First-principles data

Task: estimate the r2SCAN+rVV10 result for the reaction C6H13F3NSi* → C3H4F3* + C3H9NSi* at a full inhibitor layer of (dimethylamino)dimethyl(3,3,3-trifluoropropyl)silane (bound by SiMe2(C2H4CF3)(NMe2) → SiC6H13NF3* + CH3*; 1.3 per nm²) on bare tungsten(110) (simulation cell cross-section 1.48 nm²).
Answer: Bader charge of the reacting Si atom at the transition state 1.38 e, Bader charge of the reacting C atom at the transition state -0.38 e and Bader charge of the reacting N atom at the transition state -1.47 e

Task: estimate the r2SCAN+rVV10 result for the reaction C4H11OSi* → CH3* + C3H8OSi* at a full inhibitor layer of methoxytrimethylsilane (bound by SiMe3(OMe) → SiC4H11O* + ½ H2; 2.6 per nm²) on bare molybdenum(110) (simulation cell cross-section 1.54 nm²) (remark: other bonds change too).
Answer: Bader charge of the reacting Si atom at the transition state 1.81 e, Bader charge of the reacting C atom at the transition state -0.58 e and Bader charge of the reacting O atom at the transition state -1.17 e

Task: estimate the r2SCAN+rVV10 result for the reaction HfCl4 → HfCl3* + Cl* (opening one of the surface's Si-O bonds) on alpha-cristobalite SiO2(101) with 4.9 surface OCH3 sites/nm² (simulation cell cross-section 1.63 nm²).
Answer: Bader charge of the reacting Si atom at the transition state 3.26 e, Bader charge of the reacting O atom at the transition state -1.52 e, Bader charge of the reacting Hf atom at the transition state 2.56 e and Bader charge of the reacting Cl atom at the transition state -0.77 e

Task: estimate the r2SCAN+rVV10 result for the reaction O-[C3H9Si]* + WF6 → O-WF5* + [C3H9Si]F at a full inhibitor layer of (dimethylamino)trimethylsilane (bound by SiMe3(NMe2) + H* → SiC3H9* + C2H7N; 2.7 per nm²), less one molecule per cell, on amorphous Al2O3 with 7.2 OH/nm² (simulation cell cross-section 1.11 nm²) (remark: one patch of a glass that a learned potential made; the slab has a lower form).
Answer: Bader charge of the reacting Si atom at the transition state 3.00 e

Task: estimate the r2SCAN+rVV10 result for the reaction Hf(NMe2)4 → Hf(NMe2)3* + NMe2* (Hf(NMe2)4 = tetrakis(dimethylamido)hafnium) at a full inhibitor layer of butanethiol (bound by BuSH → C4H9S* + H*; 3.6 per nm²), less one molecule per cell, on clean CoSi2(111) surface with Si-Co-Si trilayer termination (simulation cell cross-section 1.10 nm²) (remark: an unconfirmed saddle).
Answer: Bader charge of the reacting Si atom at the transition state 1.12 e, Bader charge of the reacting Hf atom at the transition state 2.32 e and Bader charge of the reacting N atom at the transition state -1.46 e

Task: estimate the r2SCAN+rVV10 result for the reaction C5H14NSi* → CH2* + C4H12NSi* at a full inhibitor layer of (dimethylamino)trimethylsilane (bound by SiMe3(NMe2) → SiC5H14N* + ½ H2; 2.0 per nm²) on bare copper(100) (simulation cell cross-section 1.01 nm²) (remark: an unconfirmed saddle).
Answer: Bader charge of the reacting Si atom at the transition state 2.37 e, Bader charge of the reacting C atom at the transition state -0.57 e and Bader charge of the reacting N atom at the transition state -1.43 e

Q: What does r2SCAN+rVV10 give for the reaction Si-H* + Mo(PhEt)2 → Si-Mo(PhEt)(PhEt·H)* (Mo(PhEt)2 = bis(ethylbenzene)molybdenum) on 4H-SiC(0001) surface with each outermost Si atom capped by a single H (simulation cell cross-section 0.98 nm²) (remark: crowded by its periodic images; on the hexagonally stacked one of this polytype's two terraces; other bonds change too)?
A: The Bader charge of the reacting Si atom at the transition state is 2.01 e, the Bader charge of the reacting H atom at the transition state is -0.12 e, the Bader charge of the reacting Mo atom at the transition state is 0.89 e and the Bader charge of the reacting C atom at the transition state is -0.05 e.

Q: What does r2SCAN+rVV10 give for the reaction O-[C3H9Si]* + Hf(OiPr)4 → O-Hf(OiPr)3* + [C3H9Si]OiPr (Hf(OiPr)4 = tetraisopropoxohafnium) at a full inhibitor layer of (dimethylamino)trimethylsilane (bound by SiMe3(NMe2) + H* → SiC3H9* + C2H7N; 2.5 per nm²) on amorphous HfO2 with 6.7 OH/nm² (simulation cell cross-section 1.19 nm²) (remark: one patch of a glass that a learned potential made)?
A: The Bader charge of the reacting Si atom at the transition state is 2.96 e and the Bader charge of the reacting Hf atom at the transition state is 2.68 e.

Task: estimate the r2SCAN+rVV10 result for the reaction C5H14NSi* → CH2* + C4H12NSi* at a full inhibitor layer of (dimethylamino)trimethylsilane (bound by SiMe3(NMe2) → SiC5H14N* + ½ H2; 2.0 per nm²) on bare rhodium(111) (simulation cell cross-section 0.99 nm²) (remark: r2SCAN+rVV10's magnetism here may be an artefact).
Answer: Bader charge of the reacting Si atom at the transition state 2.88 e, Bader charge of the reacting C atom at the transition state -0.96 e and Bader charge of the reacting N atom at the transition state -1.36 e

Q: What does r2SCAN+rVV10 give for the reaction C5H13O2Si* + H2O → C5H14O3Si + H* at a full inhibitor layer of trimethoxy(propyl)silane (bound by Si(nPr)(OMe)3 + H* → SiC5H13O2* + CH4O; 2.0 per nm²) on OH-terminated a-WO3 (4.1 OH/nm²) as a model for tungsten native oxide (simulation cell cross-section 1.46 nm²) (remark: one patch of a glass that a learned potential made)?
A: The Bader charge of the reacting Si atom at the transition state is 3.23 e and the Bader charge of the reacting H atom at the transition state is 0.66 e.

Task: estimate the r2SCAN+rVV10 result for the reaction Ru(dmbd)(CO)3 → RuC9H10O3* (in which the surface's Si-N bond parts; Ru(dmbd)(CO)3 = tricarbonyl(2,3-dimethylbutadiene)ruthenium) on amorphous Si3N4 with 4.3 F and 4.3 NH per nm² (1.16 nm² cell) (remark: one patch of a glass that a learned potential made; the slab has a lower form).
Answer: Bader charge of the reacting Si atom at the transition state 3.20 e, Bader charge of the reacting N atom at the transition state -1.71 e, Bader charge of the reacting C atom at the transition state 0.86 e and Bader charge of the reacting O atom at the transition state -1.35 e